formula; space group; case; theory; remark; result
Fe2Sr3O4Cl2; I4/mmm; -; PBEsol; -; "DOS within ~0.4 eV of EF 0.376 states/eV per atom; spin polarization ratio near the Fermi energy -67.89 %; Hill-averaged shear modulus GH 44.78 GPa; E_VRH 110.6 GPa; elastic stiffness c11 163.3 GPa; elastic stiffness c12 66.73 GPa"
ScRhIn5 intermetallic; P4/mmm; -; PET-MAD-S 1.6 (machine-learned potential); -; lowest zone-centre optic mode frequency (negative when imaginary) 70.42 cm^-1
WMn2 intermetallic; Fd-3m; -; PBEsol+SOC; -; DOS within ~0.2 eV of EF 1.192 states/eV per atom
PuCs2O2Br4; C2/m; -; PBEsol+SOC; -; "largest single-site spin moment (m_max) 1.947 μB; maximum absolute local orbital moment 1.771 μB"
In4BiAs2; P1; -; PET-OMat-S (machine-learned potential); -; bulk elastic modulus 30 GPa
La4AgAuPb4 intermetallic; Cm; -; BEEF-vdW; doubtful: it includes the strain energy of another functional's geometry; E_form -0.48 eV/atom
Ti2PdRh5 intermetallic; I4/mmm; -; PBEsol; -; mean atomic volume 13.8 Å^3/atom
Ga2Sn4BiAs; P1; -; LDA; -; DOS within ~0.4 eV of EF 0.179 states/eV per atom
ordered Cu5Al0.5In0.5; P-62m; -; MACE-MPA-0 (machine-learned potential); -; E_form -0.05 eV/atom
C2H10N2O5; P21212; -; r2SCAN+D3(BJ); doubtful; mh* (harmonic average over directions) 4.614 m_0
MgCrF5 (magnesium chromium fluoride); C2/c; ↑↑↓↓ spin order; r2SCANh; -; calculated band gap Eg 4.32 eV
rhombohedral aluminum carbide; -; -; rMGGAC; -; conduction-band effective mass 0.36 m_0